CrPdCuAs (chromium palladium copper arsenide) in I4_1/amd, No. 141 was studied in PBE, where its lattice constant a equals 3.690 Å and its lattice constant c equals 34.30 Å.